DFT results

SnPt3S4Se4 (space group Cm), neutral Pt vacancy (next to 3 S and 3 Se), 36-atom cell / HSE06+D3(BJ) (remark: doubtful: the cell, or its vacuum, may be too small for this result) / calculated largest energy gap near the Fermi level: 0.576 eV / calculated energy of the lowest unoccupied state relative to the highest occupied state: 0.576 eV